Within MACE-MPA-0 (machine-learned potential), SnCSi2O8 (Pmmm) is found to have a volume of 9.2 Å³/atom.